Computed values

1. copper iodide-V, nanosheet, N = 5 layers: PET-MAD-S 1.6+D3(BJ) (machine-learned potential) cleavage energy E<sub>cl</sub> 0.35 J m⁻²